r²SCAN gives the cesium rubidium oxide CsRbO (space group F4̄3m) (-1.5% biaxial strain in the (001) plane, other dimensions held) a total energy per atom referenced to zero strain of 3.292 meV/atom and a mean in-plane normal stress in the tension-positive convention of -1.179 GPa.

HSE gives ordered Ge₀.₂₅Si₀.₇₅ (space group P4̄m2) (-4.5% biaxial strain in the (001) plane, other dimensions held) a computed lowest direct band-gap energy E_dir of 1.270 eV.